Calculated properties

Al2ScPd2 (C2/m) by PBEsol+DMFT → largest screened d-shell local moment in the paramagnetic phase 0.014 μ_B, largest instantaneous d-electron local moment 0.724 μ_B, quasiparticle mass enhancement factor m*/m_b 1.007